Calculated properties

α-quartz SiO2(10-10) with 7.6 vicinal silanols per nm², band of the Si-O stretch of O bonded to Hf and Si (mixed with the bend of OH bonded to Hf and Si; one mode per cell) at the reacting site after the step O-H* + HfCl4 → O-HfCl3* + HCl, 1.3 nm² cell
functional: GGA-PBEsol
remark: not checked against measurements; the product may have lower forms; rough, from few k-points
infrared intensity (per cell, summed over both in-plane directions): 700 km/mol